DFT results

formula; space group; system; method; result
ZrSiO4; -; (110) film, about 9 Å thick; HSE06@PBE; electron affinity 2.70 eV
hexagonal La2O3; P-3m1; (001) surface, 12.1 Å film; vdW-DF-cx; ionization energy 5.45 eV